First-principles data

When the reaction Si-H* + HfCl4 → Si-HfCl3* + HCl (ligand exchange on a hydrogen-ended surface) on Si(110), with one H on each top Si atom (1.25 nm² cell) is calculated with RPBE//r²SCAN+rVV10 (remark: not checked against measurements), the activation barrier from the adsorbed state is 2.39 eV, the energy of the transition state above the separated reactants is 2.65 eV, the backward barrier from the adsorbed products is 0.57 eV and the maximum uphill energy along the full pathway through desorption, from any state to any later one is 2.65 eV.
When the reaction O-H* + Ru(dmpd)2 → O-Ru(dmpd)* + Hdmpd (Ru(dmpd)2 = bis(2,4-dimethylpentadienyl)ruthenium) on methylated amorphous SiO₂ with 2.8 Si-CH₃/nm² and 1.4 OH/nm² (model of SiOCH) (supercell area of 1.45 nm²) is calculated with rev-vdW-DF2//r²SCAN+rVV10 (remark: r2SCAN+rVV10 missed its lab check on barriers; one patch of a glass that a learned potential made; the saddle may be that of another motion; the slab may have a lower form), the E_a from the adsorbed state is 1.28 eV and the saddle-point energy relative to the isolated reactants is 0.50 eV.